OFR2 gives Ru$_{2}$SrGe$_{2}$ (space group #139) (remark: doubtful: it includes the strain energy of another functional's geometry) an E$_{form}$ of -0.49 eV/atom.
DFT-PBEsol gives Y2HfRh2 (space group P4/mbm) a density of states N(E) averaged over approximately E$_{F}$ ± 0.4 eV of 0.774 states/eV per atom.
hybrid DFT (HSE06) gives Cu$_{2}$BaP$_{2}$ (space group #129) (remark: doubtful: it includes the strain energy of another functional's geometry) an E$_{form}$ of -0.55 eV/atom.
DFT-PBEsol gives the (111) surface of UN2 (space group Fm-3m) (12.1 Å film) an electron affinity (EA) of 4.65 eV.
EAM (force field) predicts that Co2Pt3Cu (space group P4/mmm) has a Voigt–Reuss–Hill shear modulus of 61.98 GPa, a polycrystalline Young's modulus (Hill) of 170.0 GPa, a stiffness matrix element C11 of 322.7 GPa, a stiffness matrix element C12 of 153.6 GPa, a stiffness matrix element C13 of 198.9 GPa and a stiffness matrix element C33 of 245.8 GPa.
hybrid DFT (HSE06) predicts that the (100) surface of Rb4KF5 (space group I4/mmm) (3.9 Å film) has a calculated min. direct gap of 6.280 eV.
DFT (r2SCAN) gives Pd$_{6}$VSb (space group #123) a lattice constant a of 3.950 Å and a unit cell dimension c of 7.905 Å.
hybrid DFT (HSE06) predicts that a neutral P-on-Mo antisite (site 3 of 4) in TaWMo4P6 (space group P1) (36-atom cell) has a density of states N(E) averaged over approximately E$_{F}$ ± 0.4 eV of 0.349 states/eV per atom.
DFT (LDA) predicts that the (001) surface of AgBS2 (space group C2/c) (4.6 Å film) has an electron affinity (EA) of 4.06 eV.
EAM (force field) gives AlCu$_{4}$PtCo (space group #6) a Voigt–Reuss–Hill shear modulus of 35.67 GPa, a polycrystalline Young's modulus (Hill) of 97.56 GPa, a highest Γ-point phonon frequency of the simulation cell of 378.0 cm^-1, an enthalpy of mixing ΔH$_{mix}$ from the R3m end members Pt$_{2}$Cu$_{4}$Al and Co$_{2}$Cu$_{4}$Al of -40.24 meV atom⁻¹, a Voigt-Reuss-Hill Poisson ratio ν$_{VRH}$ of 0.368 and a polycrystalline longitudinal sound velocity of 4.125 km s⁻¹.
DFT (r2SCAN) gives a neutral Ta vacancy (14-fold site) in Ta8Cr (space group I4/mmm) (27-atom cell) an average displacement of first-nearest-neighbor atoms away from the defect site of -0.022 Å and a maximum change in position of a host atom of 0.164 Å.
DFT-PBEsol gives Rh substituting for Pt (Rh$_{\mathrm{Pt}}$) in PtFr$_{2}$H$_{2}$ (space group #139) (1 in every 5 substituted) a net magnetic moment of the simulation cell (spin only) of 1 μB and a maximum site-projected spin moment of 0.420 μB.
AM05 gives Y substituting for Ta in Ta2O5 (space group Cmmm) (1 in 8) (remark: doubtful: the moment doesn't fit the electron count, so bands are partly filled on this k-mesh) a net magnetic moment of the simulation cell (spin only) of 0.867 μB and a maximum site-projected spin moment of 0.197 μB.
DFT (LDA) predicts that a neutral O interstitial in Pt3Pd3GeSi2 (space group P3) (27-atom cell, from the pure elements) (remark: doubtful: it includes the strain energy of another functional's geometry) has an E$_{f}$ of -0.48 eV.
DFT (r2SCAN) gives YCuZnAl2 (space group I4mm) (remark: doubtful: the average over energy may be far from the value at the Fermi level itself, and can even change the other way) a density of states N(E) averaged over approximately E$_{F}$ ± 0.4 eV of 0.354 states/eV per atom.
hybrid DFT (HSE06) predicts that In$_{4}$GeS$_{3}$ (space group #139) has a calculated E$_{gap}$ of 0.00 eV.
DFT-PBEsol gives In$_{2}$Ti$_{6}$O (space group #225) an average volume per atom of 15.6 A^3/atom.
DFT (r2SCAN) predicts that a neutral Mn-on-Cr antisite defect (Mn$_{\mathrm{Cr}}$) in AlCr$_{3}$Mn$_{2}$S$_{8}$ (space group #166) (28-atom supercell) has a net magnetic moment of the simulation cell (spin only) of 1 μB and a maximum site-projected spin moment of 4.263 μB.
DFT (LDA) gives the (001) surface of cadmium metagermanate (CdGeO$_{3}$) (space group #15) (7.9-Å-thick slab) (remark: doubtful: it includes the strain energy of another functional's geometry) a surface energy of 1.29 J/m^2.
DFT (r2SCAN) gives the (001) surface of SnAg$_{5}$Sc$_{6}$ (space group #71) (14.4-Å-thick slab) a mean NN distance of 2.895 Å, a slab thickness between the outermost nuclei of 12.26 Å and a shortest interatomic distance of 2.819 Å.
PBEsol+D3(BJ) gives Cd$_{4}$Rb$_{2}$Cs$_{2}$Sb$_{3}$As (space group #107) (remark: doubtful: it includes the strain energy of another functional's geometry) an E$_{form}$ of -0.37 eV/atom.
DFT-PBEsol gives Mn substituting for Cd (Mn$_{\mathrm{Cd}}$) in stannite SnCdCu$_{2}$Te$_{4}$ (1 in every 4 substituted) (remark: doubtful: the moment doesn't fit the electron count, so bands are partly filled on this k-mesh) a calculated energy gap between occupied and unoccupied states of 0.000 eV.
r2SCAN+rVV10 gives a neutral Sc vacancy (site 1 of 4) in Sc5In2AlN8 (space group C222) (48-atom cell, from the pure elements) an E$_{f}$ of 9.23 eV.
r2SCAN+SOC predicts that a neutral La-on-Ir antisite defect (La$_{\mathrm{Ir}}$) in IrLaSr (space group #156) (27-atom supercell) has a density of states N(E) averaged over approximately E$_{F}$ ± 0.4 eV of 0.697 states/eV per atom.